At the optB88-vdW//rev-vdW-DF2 level, the reaction Al(C2H5)3Cl* + RuCl(CO)3* → Al(C2H5)2Cl* + Ru(C2H5)Cl(CO)3* on Al/Ru-terminated RuAl(110) (remark: this method puts whole depositions too far uphill; a bond is so stretched that an adsorbate may be little more than its pieces; a ligand is bound by another atom than usual) shows a reaction energy relative to isolated adsorbed species, without coadsorbate interactions of -1.11 eV.
According to optB88-vdW//rev-vdW-DF2, the reaction Ti(CH3)(Cp)* → Ti(CH3)* + (Cp)* on Si/Ti-terminated C54-TiSi2(131) (axes a < b < c) (remark: this method puts whole depositions too far uphill) has a reaction energy relative to isolated adsorbed species, without coadsorbate interactions of 0.89 eV.
According to rev-vdW-DF2, the reaction Cu(acac)2* + H* → Cu(acac)* + Hacac* on Al-terminated θ-CuAl2(001) (Hacac: acetylacetone (enol), acac: acetylacetonate) (remark: this method puts whole depositions too far uphill; the surface itself rearranges) has a reaction energy relative to isolated adsorbed species, without coadsorbate interactions of -0.66 eV.
At the rev-vdW-DF2 level, the elementary step Ti(CH₃C(CH₃)O)* ⟶ Ti* + CH₃C(CH₃)O* on Si/Ti-terminated Ti₅Si₃(0001) (remark: this method puts whole depositions too far uphill; the program warned about an electronic state) shows a reaction energy relative to isolated adsorbed species, without coadsorbate interactions of 0.06 eV.
At the RPBE//r2SCAN+rVV10 level, the etch step (*N)SiF3 + HF(g) + HF(g) → *NH + HF(g) + SiF4(g) (HF breaking the last Si-N back bond, with a second HF as the proton's relay; once the site has reacted with 2 HF) on NH₂/NH-terminated a-Si₃N₄ (4.3 NH₂ nm⁻², 4.3 NH nm⁻²) (at the Si that starts bonded to F at 1.57, F at 1.58, F at 1.59 and N at 1.68 Å, whose 1.68 Å bond breaks, 1.16 nm² cell) (remark: not checked against measurements; one patch of a glass that a learned potential made; one site of one small amorphous model; the reference surface relaxed to a lower form; the surface is metastable, as it has a lower form) shows a ΔE on going from isolated reactants to isolated products at the preferred site among those tested of -1.40 eV.
According to optB88-vdW//rev-vdW-DF2, the step Al(CH₃)₃I* → Al(CH₃)₂I* + CH₃* on the (001) surface of η2-CuAl (b < c < a) with Al/Cu termination (remark: this method puts whole depositions too far uphill) has a reaction energy relative to isolated adsorbed species, without coadsorbate interactions of -0.75 eV.
At the optB88-vdW//rev-vdW-DF2 level, H₂O* dissociation to OH* + H* on CH₂CHCH₂/Rh(111) with 3.0 CH₂CHCH₂ species/nm² (1.01 nm² cell) (remark: not checked against measurements) shows a reaction energy relative to isolated adsorbed species, without coadsorbate interactions of -0.03 eV.
At the RPBE//rev-vdW-DF2 level, the loss of one H atom from adsorbed CHCHNH to the Co/Si-terminated CoSi₂(110) surface, leaving CHCHN* and H* (remark: not checked against measurements) shows a reaction energy relative to isolated adsorbed species, without coadsorbate interactions of 0.35 eV.
According to rev-vdW-DF2, the reaction Ni(acac)2* + H* → Ni(acac)* + Hacac* on Al-terminated NiAl(100) (Hacac: acetylacetone (enol), acac: acetylacetonate) (remark: this method puts whole depositions too far uphill) has a reaction energy relative to isolated adsorbed species, without coadsorbate interactions of 0.01 eV.
At the rev-vdW-DF2 on r2SCAN+rVV10 geometries level, the reaction Nb-O + HBr → Nb-Br + H-O of one molecule with one Nb-O bond in Nb₂O₅ in the amorphous state (at one 3.39 Å bond picked for a low transition state, with the attacked Nb bonded to 5 O, and the leaving O to 2 Nb at angles of 113° and 134° to the bond) (remark: the same calculation in r2SCAN+rVV10 missed its lab check on reaction energies; a learned potential made the glass; other bonds change too; the search is unsure in glasses with a metal; the molecule falls apart with no barrier; the attacked bond doesn't fully break; counted from a lower form of the glass) shows an energy change on reaction, starting from the free gas and the gas-free glass (negative when favoured) of -0.80 eV.
According to RPBE//rev-vdW-DF2, splitting of Hf(NH₃)Br₂* into HfBr₂* + NH₃* on the mixed hafnium/nitrogen-terminated HfN(100) surface (remark: this method puts whole depositions too far uphill) has a reaction energy relative to isolated adsorbed species, without coadsorbate interactions of 0.04 eV.
At the r2SCAN+rVV10//rev-vdW-DF2 level, the reaction SiH2I2* → SiH2I* + I* on Si-terminated tetragonal MoSi2(112) precovered with 3.6 (Cp) per nm² (1.65 nm² cell) (remark: not checked against measurements; the layer rearranges into a higher form than its reference, and a lower one may exist; the search may have missed a lower arrangement of the layer) shows a reaction energy relative to isolated adsorbed species, without coadsorbate interactions of 0.01 eV.
At the RPBE//rev-vdW-DF2 level, the reaction N₂H₄* → NH₂NH* + H* on Ru(101̄5) precovered with 1.2 DMBD per nm² (1.69 nm² cell, dmbd: 2,3-dimethylbutadiene) (remark: not checked against measurements) shows a reaction energy relative to isolated adsorbed species, without coadsorbate interactions of -0.42 eV.
At the RPBE//rev-vdW-DF2 level, the reaction Ti(N(CH3)2)3Cp(NH)* → Ti(HN(CH3)2)(N(CH3)2)2CpN* on N/Ti-terminated TiN(100) (remark: this method puts whole depositions too far uphill) shows a reaction energy relative to isolated adsorbed species, without coadsorbate interactions of -0.73 eV.
At the optB88-vdW//rev-vdW-DF2 level, the step in which adsorbed MoI₄ and adsorbed SiCl₃ react to give adsorbed MoI₃ and adsorbed SiCl₃I on Si-terminated Mo₅Si₃(110) (remark: this method puts whole depositions too far uphill) shows a reaction energy relative to isolated adsorbed species, without coadsorbate interactions of -0.36 eV.
At the RPBE//rev-vdW-DF2 level, CH₃C(CH₂)OH* dissociation to CH₃C(CH)OH* + H* at the (100) surface of iridium (remark: not checked against measurements) shows a reaction energy relative to isolated adsorbed species, without coadsorbate interactions of -0.23 eV.
At the RPBE//r2SCAN+rVV10 level, the reaction N-TaCl4* + H → N-TaCl3* + HCl (ligand's removal by a hydrogen atom; following N-H* + TaCl5 → N-TaCl4* + HCl; the grafted Ta is bonded to one N of the surface) on TaN(0001) (θ phase), NH-terminated with every next-layer N site filled by NH (0.89 nm² cell) (remark: not checked against measurements; its electronic state is in doubt; other bonds change too) shows a reaction energy from separated reactants to separated products of -2.67 eV.
At the optB88-vdW//rev-vdW-DF2 level, the dissociation of adsorbed Si₃H₈ into adsorbed SiH₃SiH₂ and SiH₃ on Ni/Si-terminated NiSi(010) (lattice parameters b < a < c) (remark: not checked against measurements; an adsorbate has partly split; a pose with a barely broken bond is lower) shows a reaction energy relative to isolated adsorbed species, without coadsorbate interactions of -0.84 eV.
At the optB88-vdW//rev-vdW-DF2 level, H loss from Si₃H₈* to give SiH₃SiH₂SiH₂* and H* on the Si-terminated (110) facet of Mo₃Si already carrying 7.4 Br adatoms per nm² (1.35 nm² cell) (remark: not checked against measurements; it may split as it lands) shows a reaction energy relative to isolated adsorbed species, without coadsorbate interactions of 0.43 eV.
At the rev-vdW-DF2 level, the reaction CoCl2* → CoCl* + Cl* on Co/Si-terminated CoSi(100) precovered with 20.5 Co per nm² (1.17 nm² cell) (remark: this method puts whole depositions too far uphill; it may split as it lands) shows a reaction energy relative to isolated adsorbed species, without coadsorbate interactions of -0.01 eV.
According to rev-vdW-DF2//r2SCAN+rVV10, the reaction O-Y(MeCp)2* + H2O → O-Y(MeCp)(OH)* + MeCpH (co-reactant's ligand exchange; following O-H* + Y(MeCp)3 → O-Y(MeCp)2* + MeCpH; the grafted Y is bonded to one O and one OH of the surface) on SiO₂(101) (α-cristobalite, 4.9 single silanols/nm²) (1.63 nm² cell) (remark: not checked against measurements) has a reaction energy from separated reactants to separated products of 0.70 eV, a final-state energy with the by-product desorbed, referenced to the isolated reactants (best site found) of -0.13 eV, a relative energy of the adsorbed product state before desorption (separated reactants = 0) of -0.47 eV and a desorption energy E_des of the gaseous product of 1.16 eV.
According to optB88-vdW//rev-vdW-DF2, H₂_ads → 2 H_ads on Mo(110) (preadsorbed acac, 2.3 nm⁻²) (1.75 nm² cell, acac: acetylacetonate) (remark: not checked against measurements; the layer has a lower arrangement that the search missed) has a reaction energy relative to isolated adsorbed species, without coadsorbate interactions of -0.80 eV.
According to optB88-vdW//rev-vdW-DF2, HCHO(a) → CH₂(a) + O(a) on the Al-terminated (101̄1) face of Ni₂Al₃ (remark: not checked against measurements) has a reaction energy relative to isolated adsorbed species, without coadsorbate interactions of -1.75 eV.
At the HSE06-D3(BJ)//r2SCAN+rVV10 level, the ligand transfer F* + AlCl(CH3)2 → Cl* + AlF(CH3)2, which hands Cl to a top Ga atom (originally bonded to 5 F; already with 2 Cl in place of as many F) on GaF3(01-12) at its fivefold site (2.01 nm² cell) (remark: not checked against measurements; other bonds change too; the ligand ends on another atom) shows a reaction energy from the separated reactants to the separated products of -0.54 eV.